{"compound": "In2Al5P3Bi4", "space_group": "R3m", "method": "SevenNet-0 (machine-learned potential)", "Hill shear modulus [GPa]": 14.72, "Young's modulus (Voigt–Reuss–Hill average) [GPa]": 39.76, "elastic modulus C11 [GPa]": 62.51, "elastic modulus C12 [GPa]": 30.45, "elastic modulus C13 [GPa]": 35.51, "elastic modulus C33 [GPa]": 74.79}